DFT results

Within DFT-r2SCAN, the (101) surface of La3Ni2B2N3 (I4/mmm) (ending in Ni over B and, on the other side, ending in La over N and La) is found to have an average surface energy of the two slab faces of 1.58 J m-2 and a mean surface stress (f_xx + f_yy)/2 (tension positive) of 0.8 N/m. A germanium–germanium defect pair (GeZr–GeZr) in baddeleyite (ZrO2) was studied in DFT-HSE06 (remark: shallow levels aren't counted), where its highest stable charge state q_max equals 1 e and its lower limit of the stable charge-state range equals -4 e. A carbon-for-antimony substitution (CSb) in ordered GaSb0.5P0.5 (I-42d, No. 122) (in the growth environment that most promotes this defect) was studied in r2SCAN with HSE06 band edges, where its E_form at the VBM (q = 0) equals 2.69 eV and its E_form at the VBM (q = -1) equals 2.72 eV. Oxygen vacancy (V_O) diffusion in BaNb4O6 (P4/mmm, No. 123) (path: the easiest that leads in all three directions) was studied in r2SCAN on a learned potential's paths, where its E_m (3D) equals 4.02 eV. A vacancy–carbon defect pair (VO–CSi) in alpha-quartz SiO2 (P3_221, No. 154) was studied in DFT-r2SCAN, where its (2-/-) double acceptor level above the valence band equals 6.69 eV. Within r2SCAN+rVV10 with HSE06 band edges, a cobalt-for-magnesium substitution (CoMg) in ordered Mg0.25Cd0.75Te (I-42m, No. 121) is found to have a ZPL position for hole capture by a center of charge -1 of 1.67 eV, a Franck–Condon relaxation energy on hole trapping by the -1 charge state of 0.17 eV, a mean phonon energy ħω for hole capture at q = -1 of 13 meV, a lower bound on the Huang–Rhys factor S for hole capture in charge state -1 of 13.4, a classical barrier ΔE_b for non-radiative hole capture in the -1 charge state of 3.25 eV and a free-to-bound emission peak (radiative hole capture, initial q = -1) of 1.50 eV. the (1 1 0) ordered Mg0.5Cd0.5SnAs2 surface (I-4, No. 82) (MgSnAs2-terminated, with CdSnAs2 beneath, from the bulk band edges) was studied in DFT-HSE06, where its electron affinity equals 4.46 eV. Cl on O's site in C10H6N2O4 (P-1) (site 2i at 0.29 0.43 0.92, in equilibrium with the phases into which the crystal would decompose) was studied in r2SCAN+rVV10 with HSE06 band edges, where its ΔH_f (E_F = E_VBM + E_g/2) equals 0.82 eV.